Crystal & Space group & System & Method & Remark & Result \\
\hline
V_Mo point defect in a suspended 2H-MoS$_{2}$ monolayer & - & - & rev-vdW-DF2 & such values missed their lab check & transition level above valence band (-1/-2) 1.88 eV; transition level below conduction band (-1/-2) -0.15 eV; transition level relative to the vacuum level (-1/-2) -4.28 eV \\
HfO2 & Pca21 & N on O's site next to interstitial H, in its lowest form at each charge & hybrid DFT (HSE06) & its two charges lie on unlike sites or axes; not checked against measurements & transition level above valence band (0/-2) 4.59 eV; pressure coefficient of the transition level's height above the valence band (0/-2) 12 meV/GPa; pressure coefficient of the transition level's depth below the conduction band (0/-2) -3 meV/GPa \\
bixbyite scandium oxide & - & scandium-site copper, 8a site, CN = 6 (O), d$_{avg}$ = 2.12 Å & G0W0 from r2SCAN + r2SCAN relaxation energies & less sure for a partly filled d or f shell; the carriers may be the host's own; a charge may not be stable; the host's gap may be too narrow; a doubtful quasiparticle; not converged with the cell's size; not checked against measurements & transition level above valence band (+2/+1) 0.55 eV \\
β-silicon nitride & - & silicon-site gold, most stable geometry for each charge state & hybrid DFT (HSE06) & not checked against measurements & transition level above valence band (-2/-3) 3.35 eV; pressure coefficient of the transition level's height above the valence band (-2/-3) -5 meV/GPa; pressure coefficient of the transition level's depth below the conduction band (-2/-3) 18 meV/GPa \\
orthorhombic HZO & #65 & oxygen-site nitrogen, 4g site, 1 × Hf + 2 × Zr at avg. 2.10 Å & G0W0 from r2SCAN + r2SCAN relaxation energies & the host's gap may be too narrow; not converged with the cell's size; not checked against measurements & transition level above valence band (0/-1) 1.83 eV \\
α-alumina & #167 & missing aluminum atom, most stable geometry for each charge state & HSEsol & not checked against measurements & transition level above valence band (-1/-2) 1.61 eV; pressure coefficient of the transition level's height above the valence band (-1/-2) 3 meV/GPa; pressure coefficient of the transition level's depth below the conduction band (-1/-2) 47 meV/GPa \\
W-site Ir in free-standing 2H-WSe$_{2}$ single layer & - & - & dielectric-dependent range-separated hybrid r2SCAN & such values missed their lab check & transition level above valence band (+2/+1) -0.01 eV; transition level below conduction band (+2/+1) 2.59 eV; transition level relative to the vacuum level (+2/+1) -5.78 eV; transition level above valence band (+1/0) 1.03 eV; transition level below conduction band (+1/0) 1.54 eV; transition level relative to the vacuum level (+1/0) -4.73 eV \\
orthorhombic lead zirconate & - & lead-site cadmium, 4h Wyckoff site, 8 O neighbours, mean distance 2.73 Å & r2SCAN with HSE06 band edges & may be too deep; the host's gap is unsure & transition level above valence band (0/-2) 3.07 eV; transition level below conduction band (0/-2) 0.79 eV \\
tetragonal lead titanate & - & lead-site phosphorus & DD-RSH-CAM & this method missed its lab check & transition level above valence band (+3/+1) 1.83 eV; transition level below conduction band (+3/+1) 2.05 eV; transition level above valence band (+1/0) 2.78 eV; transition level below conduction band (+1/0) 1.10 eV \\
free-standing single layer of 1T-HfSe$_{2}$ with one Hf atom missing & - & - & r2SCAN+rVV10 & the carrier is lower when delocalised; the same atoms are lower as another defect; such values missed their lab check & transition level above valence band (+2/0) -0.46 eV; transition level below conduction band (+2/0) 1.42 eV; transition level relative to the vacuum level (+2/0) -6.36 eV \\
a vacancy of S beside a vacancy of S across the layer in free-standing monolayer GeS (puckered) & - & - & hybrid DFT (HSE06) & the defect holds the carrier little better than the perfect sheet does; an unsure charge correction; such values missed their lab check & transition level above valence band (+2/+1) -0.39 eV; transition level below conduction band (+2/+1) 2.85 eV; transition level relative to the vacuum level (+2/+1) -5.99 eV \\
SH on Se's site in free-standing monolayer InSe & - & - & r2SCAN+rVV10 & such values missed their lab check & transition level above valence band (+1/-1) 1.40 eV; transition level below conduction band (+1/-1) 0.67 eV; transition level relative to the vacuum level (+1/-1) -4.87 eV \\